Calculated properties

NaInTe2 (I4/mcm), at 2 GPa; DFT (PBEsol); calculated E_gap: 0.5 eV
orthorhombic Zr11VO24 (Pmm2), (001) biaxial strain, ε = +3%; DFT (PBE); average volume per atom: 12 A^3/atom
hexagonal ZrReS4 (P-6m2); vdW-DF; average DOS within approximately ±0.2 eV of the Fermi level: 0.528 states/eV per atom
hexagonal Hf3Al3C5 (P6_3/mmc), (0001) biaxial strain, ε = +0.5%; DFT (PBE); a-axis length: 3.345 angstrom; c lattice constant: 27.42 angstrom; density: 8.457 g/cm³; mean distance to the closest neighbouring atom: 2.139 angstrom; minimum distance from Hf to its nearest neighbors: 2.287 angstrom; longest center-to-vertex distance in the Hf coordination polyhedron: 2.472 angstrom
trigonal Ti2InS3 (P-3m1); PET-OMat-S (machine-learned potential) (remark: without LO-TO splitting); highest Γ-point phonon frequency: 359 cm⁻¹
rhombohedral CoCu (R-3m); DFT (PBE); average DOS within approximately ±0.2 eV of the Fermi level: 0.932 states/eV per atom; mean Fermi velocity ⟨v_F⟩: 3.568 10⁵ m/s; spin polarisation of the electronic states near the Fermi level: -63.81 %; max. atomic spin moment m_s: 1.626 μB
trigonal Cd3Zn3SSe5 (P3m1); DFT (PBE); CBM effective mass: 0.08 mₑ
tetragonal SrAuMnAs2 (I-4m2); PET-OMat-S (machine-learned potential); average volume per atom: 22 A^3/atom
trigonal YScInN3 (P3m1); DFT (PBE); CBM effective mass: 0.47 mₑ
Ni4MnGe3 (I4/mmm); DFT (PBE) (remark: doubtful); density: 8.568 g/cm³; mean distance to the closest neighbouring atom: 2.523 angstrom; a-axis length: 6.000 angstrom; c lattice constant: 5.465 angstrom; mean Ge-site bond distance (CN = 12): 2.638 angstrom
Bi2Se (P-3m1), +1% biaxial strain in the (10-10) plane; r2SCAN meta-GGA; avg. in-plane stress (+ = tension): 0.555 GPa
InMnO3 (P63/mmc); PBE+U (remark: not the ground state); magnetic moment per atom: 0.8 Bohr magnetons per atom
WC-type VN (P-6m2); SevenNet-0 (machine-learned potential); formation energy from the elements: -1.1 eV atom⁻¹ [experiment: VN (face centred cubic, Fm-3m): formation enthalpy = -218 kJ/mol]
orthorhombic PbHgO2 (Pmma); DFT (PBE); formation energy from the elements: -0.5 eV atom⁻¹
orthorhombic MgHfTiO5 (Amm2), -2.4% [001] uniaxial strain; DFT (PBEsol); a-axis length: 10.21 angstrom; lattice parameter b: 3.892 angstrom; c lattice constant: 9.740 angstrom; density: 5.672 g/cm³; mean distance to the closest neighbouring atom: 1.943 angstrom; minimum distance from Hf to its nearest neighbors: 1.954 angstrom
monoclinic TaW2Mo (C2/c); EAM (force field); average volume per atom: 16 A^3/atom